| Compound | Symmetry | System | Functional | Remark | ΔEf [eV] |
|---|---|---|---|---|---|
| CuI | - | neutral iodine-on-copper antisite defect in a sheet, iodine-rich, 36 atoms/cell | PBEsol | doubtful: a label or description may not fit the structure that was computed | -0.14 |
| triclinic Zr2Hf3S6Te4 | P1, no. 1 | neutral sulfur vacancy (site 4 of 6), supercell size: 30 atoms, reference: pure elements | r²SCAN | doubtful: it includes the strain energy of another functional's geometry | 3.92 |
| triclinic CdRbGeAs2 | P-1, no. 2 | neutral arsenic vacancy (site 4 of 4), supercell size: 40 atoms, reference: pure elements | PET-OMat-S+D3(BJ) (machine-learned potential) | - | 1.22 |
| LaOAt | - | neutral oxygen vacancy in a sheet, supercell size: 24 atoms, reference: pure elements | HSE06 | doubtful: it includes the strain energy of another functional's geometry | 6.63 |
| tetragonal ZnIr3W2 | P4/mmm, no. 123 | neutral tungsten-on-zinc antisite defect, supercell size: 24 atoms, reference: pure elements | optPBE-vdW | doubtful: it includes the strain energy of another functional's geometry | 0.97 |
| monoclinic Hf8CN7 | P2/m, no. 10 | neutral native nitrogen interstitial, supercell size: 32 atoms, reference: pure elements | HSE06 | doubtful: it includes the strain energy of another functional's geometry | 2.62 |
| In4Ga4As3Sb5 | Pmm2 | neutral As interstitial, 32-atom cell, from the pure elements | PBEsol | - | 1.93 |
| tetragonal Rh2IrHf | P4/mmm, no. 123 | neutral rhodium-on-hafnium antisite defect, supercell size: 32 atoms, reference: pure elements | r2SCAN+D3(BJ)-ATM | - | 3.52 |